First-principles data

- MoWS2Se2 (P-3m1), -0.5% strain applied along the [1-100] axis: PBE+D3(BJ) (remark: doubtful) electron effective mass m* 0.63 m_0
- NaLa2VO6 (C2/m): PBE+U a-axis length 12.42 angstrom, b 5.679 angstrom, c 8.658 angstrom, angle between the a and c axes of the conventional cell 104.6 degrees
- MoSiC2 (P3m1): DFT-PBEsol theoretical density 5.346 g cm⁻³, average nearest-neighbor distance 1.926 angstrom, a-axis length 3.095 angstrom, c 5.542 angstrom, mean Mo-site bond distance (CN = 4) 2.038 angstrom
- ZrHfSr2O6 (I4/m): DFT (LDA) (remark: doubtful) hole effective mass (harmonic mean over directions) 0.769 m_0